amorphous phase of In-Ga-Zn-O with 1:3:2 cation stoichiometry, Ga atom (bonded to 4 O; 3.70 Å from the defect) at an O vacancy holding one H (charge +1; as H on metal; the missing O was bonded to 2 In, 1 Ga and 1 Zn; nearest metals Ga at 1.7 Å, In at 2.1 Å, In at 2.6 Å, Zn at 2.6 Å and Ga at 3.7 Å); r2SCAN (remark: such values missed their lab check; a learned potential made the glass); ⁷¹Ga quadrupolar coupling constant C_Q -18.8 MHz; quadrupole asymmetry parameter η 0.36
α-cristobalite SiO2(101) with 4.9 single silanols per nm², surface O atom (bonded to Si, and to Hf of the adsorbate; 0.3 Å below the adsorbate-free surface's top heavy atom) beside the adsorbed product of the step O-Hf(OMe)3* → O-HfH(OMe)2* + H2C=O (earlier: Hf(OMe)4 monomer binds at O-H and loses OMe as MeOH), coverage 0.61 per nm²; r²SCAN+rVV10 (remark: the product may have lower forms); d(O–Si) 1.61 Å; r(O_surf–Hf_ads) 1.94 Å
a-InGaZnO₄ at a low density of 4.75 g/cm³, Ga atom (bonded to 5 O at 1.90 to 1.99 Å), melt-quench model no. 5, without defects; HSE06 on r²SCAN geometries (remark: such values missed their lab check; a learned potential made the glass); ⁷¹Ga quadrupolar coupling constant C_Q 11.7 MHz
gaseous P(NH2)⁺, doublet, cation of: amidophosphorus; ωB97X-D3(BJ); ZPE 0.703 eV
a free-standing (001) film of 2 cation layers cut from monoclinic (P21/c) ZrO2, with 2 H2O taken up on each face per 27 Å² cell; r²SCAN+rVV10 (remark: not checked against measurements); formation energy relative to monoclinic P21/c bulk and gas-phase H₂O at 0 K -52.6 meV per cation
SiCl3 adsorbed on Si-terminated PtSi(011) (axes b < a < c); rev-vdW-DF2; net charge of the adsorbed species by Bader analysis -0.19 e; work function change upon adsorption at one adsorbate per 1.58 nm² 0.16 eV; ω_max of the adsorbate (harmonic) 544 cm-1
tetragonal (P42/nmc) ZrO2 with Nd on 6.25% of the cation sites and compensating vacancies on 1.56% of the O sites, clamped to the polar phase's (111) plane at 0% biaxial strain, in its own lowest orientation, one quasi-random Zr30Nd2O63 cell; r²SCAN+rVV10 (remark: not checked against measurements; the tetragonal cell is distorted, and is tetragonal only on average); minimum pseudocubic lattice parameter 5.114 Å; intermediate pseudo-cubic cell parameter 5.141 Å; maximum pseudocubic lattice parameter 5.203 Å
bcc Mo(111) roughened by 0.5 monolayer of its own atoms on random lattice sites, averaged over 2 configurations, surface cell area 155 Å²; r2SCAN (remark: not checked against measurements); fraction of reflected electrons with conserved in-plane wavevector 0.39; proportion of electrons scattered into another band on reflection 0.46
am-Ga₂O₃, O atom (bonded to 3 Ga at 1.88 to 1.90 Å) (the 3rd highest in coupling of 3 such), melt-quench model no. 1, without defects; r2SCAN (remark: such values missed their lab check; a learned potential made the glass; the sign means little, as η is near 1); ¹⁷O quadrupole coupling constant (C_Q) -3.28 MHz; quadrupole asymmetry parameter η 0.90
interstitial C at the coincidence interface of Al3Sc(111) with Si-terminated 3C-SiC(111), 1.16 nm² of interface per solute atom, surface cell ratio 4:13, relative rotation 13.9°, residual SiC strain 4.1% / 4.1%; r2SCAN (remark: not checked against measurements; an idealized interface, with no sites tried inside the SiC; the conductor would break within itself first); surface segregation energy of an interstitial solute from bulk Al₃Sc onto the Al₃Sc fracture surface (< 0 when bound) -0.67 eV
TaSn₂ in Fddd, r2SCAN-optimized geometry with lattice parameters a < b < c; HSE06 + Boltzmann transport with a constant mean free path (remark: the same calculation in r2SCAN missed its lab check); ordinary R_H (B ∥ a, B → 0, 295 K) -4.32 ×10⁻¹⁰ m³/C; normal Hall coefficient at 295 K (low field along b, negative for n-type conduction) 0.088 ×10⁻¹⁰ m³/C; low-field ordinary R_H (295 K, H ∥ c) 2.40 ×10⁻¹⁰ m³/C; directional mean of the ordinary Hall coefficient for ω_cτ ≪ 1 at 295 K (R_H < 0 for electrons) -0.610 ×10⁻¹⁰ m³/C
V_O near the SiO₂/Si(001) interface, 0.0 Å into the Si from interface 1, total charge 0, reaction: Si-Si + H2 → Si-H + H-Si; HISS (remark: one path at one site in one model; the products have a lower arrangement; not checked against measurements); final-state energy relative to the isolated neutral site and gas-phase H₂ 0.61 eV
w-ZnO:Ca with Ca at 4.17% of cation sites, σ = 0, single SQS configuration, Zn₄₆Ca₂O₄₈; LDA (remark: not checked against measurements); open-circuit longitudinal sound velocity along the c axis 6.46 km/s
wurtzite Al0.67Sc0.33N with Y on 8.33% of the cation sites, (0001) film at +3% biaxial strain, one quasi-random Al28Sc16Y4N48 cell, uniform polarization reversal through the layered hexagonal structure; PBEsol; spontaneous polarization P_s (half the switched charge along c) 70.1 μC/cm2
wurtzite ZnO in P63mc, Se on O's site, neutral, 1e20 defects/cm³; HSE06 (partly with r²SCAN force constants) + T-matrix and Boltzmann transport (remark: the same calculation in r2SCAN missed its lab check); average phonon-defect scattering rate at 1.5 THz 6.2 ns⁻¹; average phonon-defect scattering rate at 2 THz 69 ns⁻¹; average phonon-defect scattering rate at 3 THz 45 ns⁻¹; average phonon-defect scattering rate at 4 THz 47 ns⁻¹
a-InGaO (In:Ga = 1:1), O atom (bonded to 1 In and 3 Ga at 1.90 to 2.26 Å), melt-quench model no. 1, without defects; LAK on r²SCAN geometries (remark: such values missed their lab check; a learned potential made the glass); ¹⁷O quadrupole coupling constant (C_Q) -3.43 MHz